First-principles data

Task: estimate the ωB97M-V//ωB97X-D3(BJ) result for the gas-phase dissociation SiCl3(hfac)⁺ → SiCl3⁺ + hfac (hfac: hexafluoroacetylacetonato) (remark: not checked against measurements).
Answer: fragmentation energy at 0 K 1.94 eV

Q: What does hybrid DFT (HSE06) give for substitutional boron on the carbon site (B(C)) in 3C-silicon carbide (spin state with total moment 2 μB for defect charge +1 and 1 μB for defect charge 0)?
A: The (+/0) charge transition level above the VBM is 0.17 eV and the (+/0) charge transition level below the CBM is 2.06 eV.

Task: estimate the PBEsol on HSE06 geometries result for substitutional oxygen on the nitrogen site next to substitutional silicon on the boron site (O(N)–Si(B)) in BN (boron nitride) (space group F-43m) (charge +1, spin 1/2, about Cs symmetry, nucleus: B with 3 N at 1.51 to 1.56 Å, with the most spin) (remark: this charge is never the stable one).
Answer: ¹¹B isotropic HFCC 66.3 MHz, ¹¹B anisotropic hyperfine constant b (A∥ = a + 2b) 24.6 MHz, ¹¹B nuclear quadrupole coupling eQV_zz/h 1.39 MHz and ∫(ρ↑ − ρ↓) dV over the atom's Voronoi cell 0.313 electrons

Task: estimate the HSE06 + transition-state theory with a kT/h prefactor result for O-vacancy defect near the interface of an amorphous Al2O3 film on amorphous SiO2 (5.2 Å into the amorphous Al2O3 from interface 1, total charge 0, reaction: among the atoms of the O vacancy + H2, a step that breaks Al-O, Al-H, Al-H, Al-O, Al-H and Al-O and forms Al-O, Al-O, Al-O and Al-H) (remark: one path at one site in one model; a more direct path may be much lower; the products have a lower arrangement; the end differs between HSE06 and r2SCAN; not checked against measurements).
Answer: common logarithm of the zero-point-corrected back-reaction rate in s⁻¹ at 125 °C 8.3 and common logarithm of the zero-point-corrected back-reaction rate in s⁻¹ at 400 °C 10.4

Q: What does CCSD(T) with measured sublimation enthalpies and rev-vdW-DF2's formation energy of the solid give for the reaction WO2Cl2(g) + 5/2 Si2H6(g) → WSi2(s) + SiCl2(g) + 2 SiO(g) + 15/2 H2(g)?
A: The ΔH_rxn(298 K) is 0.99 eV.

Q: What does RPBE//rev-vdW-DF2 give for the loss of one O atom from adsorbed CH3O to the Co/Si-terminated CoSi2(110) surface, leaving CH3* and O*?
A: The activation energy from the adsorbed reactant is 1.12 eV.

Q: What does DFT (r2SCAN) give for the substitutional-interstitial Ru-C pair (Ru on the Mo site) in Mo (molybdenum) (space group Im-3m) (pair at 1.92 Å in a cell of 108 lattice sites, no bridging host atoms, 5 Mo in the first shell of C)?
A: The excess relaxation volume of the pair over the two separated defects combined is -0.5 Å^3, the largest shift in position of any host atom is 0.36 Å, the Ru Bader charge is -0.58 e, the closest Ru-Mo contact is 2.58 Å, the offset Δr(Ru) from the lattice site is 0.41 Å and the C Bader charge is -1.36 e.

Q: What does rev-vdW-DF2 give for an ordered monolayer of the amine C6H7N (R-NH2 → RNH2*, R = phenyl) on bare (0001)-oriented titanium surface (3.37 molecules per square nanometre, with 1 in the computational cell) (remark: not checked against measurements; r2SCAN+rVV10's magnetism here may be an artefact; a ring has leant over, and binds through its carbons; without spin, though the layer may be magnetic)?
A: The monolayer formation energy per molecule from the uncoated substrate and the vapor (negative values favorable) is -3.16 eV and the ΔE_rxn per unit area (vs uncoated surface + gas, negative if exothermic) is -10.6 eV/nm².